Calculated properties

[r2SCAN] Sc2La (R-3m): formation energy = 0.08 eV atom⁻¹
[r2SCAN] TiCu3S4 (I-42m): magnetization = 0.070 T, spin polarization at the Fermi level = -58 %